[SevenNet-0 (machine-learned potential)] Sn₂GeZnO₄ [Pm, #6] (remark: doubtful: it includes the strain energy of another functional's geometry): formation energy referenced to the Pmm2 phases of Sn₃ZnO₄ and Ge₃ZnO₄ = 3.619 meV atom⁻¹